1. a-In–Ga–Zn–O with cation ratio In:Ga:Zn = 1:2:1, Zn atom (bonded to 4 O; 3.45 Å from the defect) at an O vacancy (charge 0; the missing O was bonded to 2 Ga and 1 Zn; nearest metals Ga at 1.6 Å, Ga at 1.9 Å, Zn at 2.6 Å, Ga at 3.0 Å and Ga at 3.1 Å): LAK on r2SCAN geometries (remark: such values missed their lab check; a learned potential made the glass) ⁶⁷Zn quadrupole coupling C_Q (eQV_zz/h) -37.8 MHz
2. amorphous Ga-Zn oxide (Ga:Zn = 1:1), Zn atom (bonded to 5 O at 1.97 to 2.48 Å), defect-free, quenched sample 7: HSE06 on r2SCAN geometries (remark: such values missed their lab check; a learned potential made the glass; the sign means little, as η is near 1) ⁶⁷Zn quadrupole coupling C_Q (eQV_zz/h) 14.9 MHz
3. a-In–Ga–Zn–O with cation ratio In:Ga:Zn = 3:1:2, Zn atom (bonded to 4 O; 3.31 Å from the defect) at interstitial H (charge -1; as H on metal; nearest metals In at 1.9 Å, In at 2.0 Å, Zn at 2.3 Å, Zn at 2.8 Å and In at 3.2 Å): HSE06 on r2SCAN geometries (remark: such values missed their lab check; a learned potential made the glass; usually not the lowest form at this charge) ⁶⁷Zn quadrupole coupling C_Q (eQV_zz/h) 11.1 MHz
4. a-In–Ga–Zn–O with cation ratio In:Ga:Zn = 5:1:6, Zn atom (bonded to 4 O; to 5 O without the defect; 2.78 Å from the defect) at an O vacancy holding two H (charge 0; as two H on metals; the missing O was bonded to 1 In and 2 Zn; nearest metals Zn at 1.9 Å, In at 2.1 Å, Zn at 2.1 Å, Zn at 2.8 Å and Zn at 3.0 Å): r2SCAN meta-GGA (remark: such values missed their lab check; a learned potential made the glass; includes a lasting rearrangement of the glass) ⁶⁷Zn quadrupole coupling C_Q (eQV_zz/h) -23.3 MHz, electric-field-gradient (EFG) asymmetry η 0.86
5. non-crystalline InGaZnO₄, Zn atom (bonded to 3 O; to 4 O without the defect; 1.70 Å from the defect) at an O vacancy with one H 3.5 Å away (charge -1; as H on metal; the missing O was bonded to 3 In and 1 Zn; the metals nearest to the vacant site are Zn at 1.5 Å, Zn at 1.7 Å, Zn at 1.8 Å, Zn at 2.4 Å and Zn at 3.2 Å): HSE06 on r2SCAN geometries (remark: such values missed their lab check; a learned potential made the glass; metals trap two of the electrons, and in HSE06 such forms are almost never as stable as charge +1; includes a lasting rearrangement of the glass) ⁶⁷Zn quadrupole coupling C_Q (eQV_zz/h) 16.8 MHz
6. amorphous In-Ga-Zn oxide (In:Ga:Zn = 2:1:3), Zn atom (bonded to 4 O at 1.90 to 2.04 Å), defect-free, quenched sample 3: r2SCAN meta-GGA (remark: such values missed their lab check; a learned potential made the glass) ⁶⁷Zn quadrupole coupling C_Q (eQV_zz/h) 22.5 MHz, electric-field-gradient (EFG) asymmetry η 0.57
7. amorphous In-Ga-Zn oxide (In:Ga:Zn = 2:3:1), Zn atom (bonded to 5 O; 2.96 Å from the defect) at interstitial H (charge +1; as a hydroxyl; nearest metals Ga at 2.3 Å, Ga at 2.5 Å, Ga at 2.5 Å, Ga at 2.9 Å and Zn at 3.0 Å): LAK on r2SCAN geometries (remark: such values missed their lab check; a learned potential made the glass; includes a lasting rearrangement of the glass) ⁶⁷Zn quadrupole coupling C_Q (eQV_zz/h) -23.0 MHz
8. a-Ga-Zn-O (cation ratio Ga:Zn = 1:2), Zn atom (bonded to 4 O; to 5 O without the defect; 3.59 Å from the defect) at an O vacancy holding two H (charge 0; as two H on metals; the missing O was bonded to 1 Ga and 3 Zn; nearest metals Ga at 1.7 Å, Zn at 2.2 Å, Zn at 2.4 Å, Zn at 2.5 Å and Zn at 3.3 Å): LAK on r2SCAN geometries (remark: such values missed their lab check; a learned potential made the glass; includes a lasting rearrangement of the glass) ⁶⁷Zn quadrupole coupling C_Q (eQV_zz/h) -19.1 MHz
9. a-Ga-Zn-O (cation ratio Ga:Zn = 5:1), Zn atom (bonded to 6 O at 1.95 to 2.39 Å), sample 5, generated by quenching, no defect introduced: r2SCAN meta-GGA (remark: such values missed their lab check; a learned potential made the glass) ⁶⁷Zn quadrupole coupling C_Q (eQV_zz/h) 12.8 MHz, electric-field-gradient (EFG) asymmetry η 0.69
10. amorphous In-Zn oxide (In:Zn = 1:3), Zn atom (bonded to 4 O; 3.69 Å from the defect) at an O vacancy holding one H (charge +1; as H on metal; the missing O was bonded to 4 Zn; nearest metals Zn at 1.9 Å, Zn at 2.0 Å, Zn at 2.0 Å, Zn at 3.0 Å and Zn at 3.5 Å): HSE06 on r2SCAN geometries (remark: such values missed their lab check; a learned potential made the glass; the sign means little, as η is near 1) ⁶⁷Zn quadrupole coupling C_Q (eQV_zz/h) 27.8 MHz
11. amorphous In-Ga-Zn oxide (In:Ga:Zn = 1:3:2), Zn atom (bonded to 5 O; 3.85 Å from the defect) at an O vacancy holding one H (charge -1; as H on metal; the missing O was bonded to 2 Ga and 2 Zn; nearest metals Ga at 1.8 Å, Zn at 2.2 Å, Ga at 2.4 Å, Zn at 3.3 Å and Ga at 3.6 Å): HSE06 on r2SCAN geometries (remark: such values missed their lab check; a learned potential made the glass; metals trap two of the electrons, and in HSE06 such forms are almost never as stable as charge +1) ⁶⁷Zn quadrupole coupling C_Q (eQV_zz/h) -15.3 MHz
12. a-In-Zn-O (cation ratio In:Zn = 5:1), Zn atom (bonded to 3 O; to 4 O without the defect; 1.61 Å from the defect) at an O vacancy with one H 2.3 Å away (charge -1; as H on metal; the missing O was bonded to 1 In and 2 Zn; the metals nearest to the vacant site are Zn at 1.5 Å, Zn at 1.6 Å, In at 1.8 Å, In at 3.0 Å and In at 3.7 Å): HSE06 on r2SCAN geometries (remark: such values missed their lab check; a learned potential made the glass; it may ionize in a larger cell; metals trap two of the electrons, and in HSE06 such forms are almost never as stable as charge +1) ⁶⁷Zn quadrupole coupling C_Q (eQV_zz/h) -14.3 MHz
13. a-In–Ga–Zn–O with cation ratio In:Ga:Zn = 1:3:6, Zn atom (bonded to 4 O; 3.43 Å from the defect) at an O vacancy holding two H (charge 0; as two H on metals; the missing O was bonded to 1 Ga and 3 Zn; nearest metals Ga at 1.6 Å, Zn at 2.1 Å, Zn at 2.2 Å, Zn at 2.7 Å and Zn at 3.4 Å): HSE06 on r2SCAN geometries (remark: such values missed their lab check; a learned potential made the glass) ⁶⁷Zn quadrupole coupling C_Q (eQV_zz/h) 18.8 MHz
14. a-In-Zn-O (cation ratio In:Zn = 1:1), Zn atom (bonded to 4 O at 1.90 to 2.06 Å) (the highest in coupling of 3 such), sample 6, generated by quenching, no defect introduced: HSE06 on r2SCAN geometries (remark: such values missed their lab check; a learned potential made the glass) ⁶⁷Zn quadrupole coupling C_Q (eQV_zz/h) 30.8 MHz
15. a-In–Ga–Zn–O with cation ratio In:Ga:Zn = 1:4:1, Zn atom (neighbours O at 1.95, 1.97, 2.06 and 2.08 Å; nearest metal Ga at 3.05 Å; 3.1 Å from the defect) at an O vacancy (charge +2; the missing O was bonded to 1 In, 1 Ga and 1 Zn; nearest metals Ga at 2.0 Å, Zn at 2.3 Å, In at 2.8 Å, Ga at 3.1 Å and Zn at 3.1 Å): r2SCAN meta-GGA (remark: such values missed their lab check; a learned potential made the glass; includes a lasting rearrangement of the glass) ⁶⁷Zn quadrupole coupling C_Q (eQV_zz/h) 22.7 MHz, electric-field-gradient (EFG) asymmetry η 0.73
16. amorphous In-Zn oxide (In:Zn = 2:1), Zn atom (bonded to 4 O at 1.92 to 1.99 Å), defect-free, quenched sample 3: HSE06 on r2SCAN geometries (remark: such values missed their lab check; a learned potential made the glass) ⁶⁷Zn quadrupole coupling C_Q (eQV_zz/h) -14.8 MHz
17. a-In-Zn-O (cation ratio In:Zn = 1:2), Zn atom (bonded to 4 O; 3.35 Å from the defect) at an O vacancy (charge +2; the missing O was bonded to 1 In and 3 Zn; nearest metals Zn at 2.0 Å, Zn at 2.1 Å, Zn at 2.5 Å, In at 2.8 Å and In at 2.9 Å): HSE06 on r2SCAN geometries (remark: such values missed their lab check; a learned potential made the glass; includes a lasting rearrangement of the glass) ⁶⁷Zn quadrupole coupling C_Q (eQV_zz/h) 12.9 MHz
18. amorphous In-Zn oxide (In:Zn = 1:5), Zn atom (bonded to 4 O; 3.60 Å from the defect) at an O vacancy holding one H (charge -1; as H on metal; the missing O was bonded to 2 In and 1 Zn; nearest metals In at 1.7 Å, Zn at 1.8 Å, In at 2.6 Å, Zn at 2.8 Å and In at 3.0 Å): r2SCAN meta-GGA (remark: such values missed their lab check; a learned potential made the glass; it may ionize in a larger cell; metals trap two of the electrons, and in HSE06 such forms are almost never as stable as charge +1) ⁶⁷Zn quadrupole coupling C_Q (eQV_zz/h) 16.9 MHz, electric-field-gradient (EFG) asymmetry η 0.84
19. a-Ga-Zn-O (cation ratio Ga:Zn = 1:5), Zn atom (bonded to 4 O; 2.54 Å from the defect) at interstitial H (charge -1; as a hydroxyl; nearest metals Zn at 2.5 Å, Zn at 2.5 Å, Zn at 3.3 Å, Zn at 3.4 Å and Zn at 3.6 Å): HSE06 on r2SCAN geometries (remark: such values missed their lab check; a learned potential made the glass; it may ionize in a larger cell; metals trap two of the electrons, and in HSE06 such forms are almost never as stable as charge +1) ⁶⁷Zn quadrupole coupling C_Q (eQV_zz/h) 13.1 MHz
20. a-In–Ga–Zn–O with cation ratio In:Ga:Zn = 3:1:1, Zn atom (bonded to 4 O; to 3 O without the defect; 3.31 Å from the defect) at an O vacancy (charge +2; the missing O was bonded to 3 In; nearest metals In at 2.4 Å, In at 2.5 Å, In at 3.0 Å, Zn at 3.1 Å and In at 3.2 Å): r2SCAN meta-GGA (remark: such values missed their lab check; a learned potential made the glass) ⁶⁷Zn quadrupole coupling C_Q (eQV_zz/h) 32.5 MHz, electric-field-gradient (EFG) asymmetry η 0.85
21. a-Ga-Zn-O (cation ratio Ga:Zn = 2:1), Zn atom (bonded to 4 O; to 5 O without the defect; 3.87 Å from the defect) at interstitial H (charge -1; as a hydroxyl; nearest metals Ga at 2.2 Å, Ga at 2.2 Å, Zn at 2.4 Å, Ga at 2.9 Å and Ga at 3.1 Å): r2SCAN meta-GGA (remark: such values missed their lab check; a learned potential made the glass; metals trap two of the electrons) ⁶⁷Zn quadrupole coupling C_Q (eQV_zz/h) 17.1 MHz, electric-field-gradient (EFG) asymmetry η 0.26
22. a-In–Ga–Zn–O with cation ratio In:Ga:Zn = 1:1:4, Zn atom (bonded to 4 O at 1.91 to 2.07 Å), sample 6, generated by quenching, no defect introduced: HSE06 on r2SCAN geometries (remark: such values missed their lab check; a learned potential made the glass) ⁶⁷Zn quadrupole coupling C_Q (eQV_zz/h) 21.7 MHz
23. a-In–Ga–Zn–O with cation ratio In:Ga:Zn = 2:1:2, Zn atom (bonded to 5 O at 1.96 to 2.17 Å), sample 7, generated by quenching, no defect introduced: r2SCAN meta-GGA (remark: such values missed their lab check; a learned potential made the glass) ⁶⁷Zn quadrupole coupling C_Q (eQV_zz/h) -8.3 MHz, electric-field-gradient (EFG) asymmetry η 0.74
24. a-In–Ga–Zn–O with cation ratio In:Ga:Zn = 10:1:1, Zn atom (bonded to 5 O; 3.36 Å from the defect) at interstitial H (charge +1; as a hydroxyl; nearest metals In at 2.5 Å, In at 2.6 Å, In at 2.6 Å, In at 2.7 Å and In at 3.2 Å): LAK on r2SCAN geometries (remark: such values missed their lab check; a learned potential made the glass) ⁶⁷Zn quadrupole coupling C_Q (eQV_zz/h) -16.6 MHz